Crystal & Space group & Functional & Result \\
\hline
Mo$_2$EuTlO$_8$ & #60 & r2SCAN meta-GGA & Tl 6s orbital occupancy per atom 1.9; normalized first moment of the occupied Tl 6s projected density of states about the VBM -1.95 eV; Tl 6p orbital occupancy per atom 0.4; normalized first moment of the occupied Tl 6p projected density of states about the VBM -2.83 eV; Eu 5d orbital occupancy per atom 1.1; normalized first moment of the occupied Eu 5d projected density of states about the VBM -3.27 eV \\
MgNb$_2$Ir$_2$ intermetallic & P4/mbm & r2SCAN meta-GGA & Nb 4d orbital occupancy per atom 4.3; normalized first moment of the occupied Nb 4d projected density of states about E$_F$ -2.80 eV; Ir 5d orbital occupancy per atom 7.9; normalized first moment of the occupied Ir 5d projected density of states about E$_F$ -3.46 eV \\
La$_2$RhIrAl$_4$ intermetallic & Amm2 & r2SCAN meta-GGA & La 5d orbital occupancy per atom 2.1; normalized first moment of the occupied La 5d projected density of states about E$_F$ -2.54 eV; La 4f orbital occupancy per atom 0.2; normalized first moment of the occupied La 4f projected density of states about E$_F$ -1.81 eV; Rh 4d orbital occupancy per atom 8.5; normalized first moment of the occupied Rh 4d projected density of states about E$_F$ -2.93 eV \\
Sc$_2$Ag$_3$Ga$_2$ intermetallic & Cmmm & r2SCAN meta-GGA & Sc 3d orbital occupancy per atom 1.9; normalized first moment of the occupied Sc 3d projected density of states about E$_F$ -1.90 eV; Ag 4d orbital occupancy per atom 9.8; normalized first moment of the occupied Ag 4d projected density of states about E$_F$ -5.00 eV; Ga 4s orbital occupancy per atom 1.1; normalized first moment of the occupied Ga 4s projected density of states about E$_F$ -7.06 eV \\
Zr$_3$Fe$_8$Al intermetallic & P3m1 & r2SCAN meta-GGA & Zr 4d orbital occupancy per atom 3.2; normalized first moment of the occupied Zr 4d projected density of states about E$_F$ -2.28 eV; Fe 3d orbital occupancy per atom 6.8; normalized first moment of the occupied Fe 3d projected density of states about E$_F$ -2.37 eV; Al 3p orbital occupancy per atom 2.6; normalized first moment of the occupied Al 3p projected density of states about E$_F$ -3.19 eV \\
CH$_8$AsN$_3$O$_4$ & P2$_1$/c & r2SCAN+rVV10 & C 2p orbital occupancy per atom 1.8; normalized first moment of the occupied C 2p projected density of states about the VBM -5.96 eV; H 1s orbital occupancy per atom 0.5; normalized first moment of the occupied H 1s projected density of states about the VBM -7.12 eV; As 4s orbital occupancy per atom 0.6; normalized first moment of the occupied As 4s projected density of states about the VBM -9.01 eV \\
KMn$_6$(P$_3$O$_{10}$)(P$_2$O$_7$)$_2$ & P2$_1$/m & r2SCAN+U & O 2p orbital occupancy per atom 5.1; normalized first moment of the occupied O 2p projected density of states about the VBM -4.21 eV \\
Hf2Cu2Sn & Cmmm & r2SCAN meta-GGA & Sn 5p orbital occupancy per atom 3.1; normalized first moment of the occupied Sn 5p projected density of states about E$_F$ -3.41 eV \\
NaSr$_2$IO$_6$ & P2$_1$/c & r2SCAN meta-GGA & I 5p orbital occupancy per atom 1.4; normalized first moment of the occupied I 5p projected density of states about the VBM -5.53 eV; O 2p orbital occupancy per atom 5.1; normalized first moment of the occupied O 2p projected density of states about the VBM -1.80 eV \\
La$_2$NCl$_3$ & Ibam & r2SCAN meta-GGA & Cl 3p orbital occupancy per atom 5.4; normalized first moment of the occupied Cl 3p projected density of states about the VBM -2.80 eV \\
AgZn$_3$ intermetallic & Pmmn & r2SCAN meta-GGA & Ag 4d orbital occupancy per atom 9.8; normalized first moment of the occupied Ag 4d projected density of states about E$_F$ -5.65 eV; Zn 3d orbital occupancy per atom 10; normalized first moment of the occupied Zn 3d projected density of states about E$_F$ -7.94 eV \\
Na2Sb5O3(SCN)2F9 & P-1 & r2SCAN+rVV10 & Sb 5s orbital occupancy per atom 1.6; normalized first moment of the occupied Sb 5s projected density of states about the VBM -6.31 eV; Sb 5p orbital occupancy per atom 1.4; normalized first moment of the occupied Sb 5p projected density of states about the VBM -4.36 eV; C 2p orbital occupancy per atom 2.1; normalized first moment of the occupied C 2p projected density of states about the VBM -4.31 eV \\
Cs$_2$PtC$_2$ (cesium platinum carbide) & P$\bar{3}$m1 & r2SCAN meta-GGA & Cs 5p orbital occupancy per atom 6.0; normalized first moment of the occupied Cs 5p projected density of states about the VBM -9.48 eV; Pt 5d orbital occupancy per atom 9.1; normalized first moment of the occupied Pt 5d projected density of states about the VBM -2.03 eV; C 2p orbital occupancy per atom 3.3; normalized first moment of the occupied C 2p projected density of states about the VBM -3.82 eV \\
Ag$_6$ReF$_{12}$ (silver rhenium fluoride) & R$\bar{3}$ & r2SCAN meta-GGA & Ag 4d orbital occupancy per atom 9.8; normalized first moment of the occupied Ag 4d projected density of states about E$_F$ -1.64 eV; Re 5d orbital occupancy per atom 4.1; normalized first moment of the occupied Re 5d projected density of states about E$_F$ -4.62 eV; F 2p orbital occupancy per atom 5.6; normalized first moment of the occupied F 2p projected density of states about E$_F$ -4.83 eV \\
BaWF$_7$ (barium tungsten fluoride) & P2$_1$/m & r2SCAN+U & Ba 5p orbital occupancy per atom 6.0; normalized first moment of the occupied Ba 5p projected density of states about the VBM -11.49 eV; W 5d orbital occupancy per atom 2.9; normalized first moment of the occupied W 5d projected density of states about the VBM -5.76 eV; F 2p orbital occupancy per atom 5.6; normalized first moment of the occupied F 2p projected density of states about the VBM -4.87 eV \\
C$_{12}$H$_{14}$N$_4$O$_2$ & P2$_1$/c & r2SCAN+rVV10 & C 2p orbital occupancy per atom 2.7; normalized first moment of the occupied C 2p projected density of states about the VBM -5.60 eV; H 1s orbital occupancy per atom 0.6; normalized first moment of the occupied H 1s projected density of states about the VBM -5.91 eV; O 2p orbital occupancy per atom 4.6; normalized first moment of the occupied O 2p projected density of states about the VBM -3.89 eV \\